First-principles data

Q: What does DFT-r2SCAN give for the AlRu5Ti4 (101) surface in P4/mmm, tetragonal (8.9 Å thick film)?
A: The mean distance to the nearest neighbour is 2.491 Å, the distance between the film's outermost nuclei is 8.194 Å and the shortest distance between two atoms is 2.400 Å.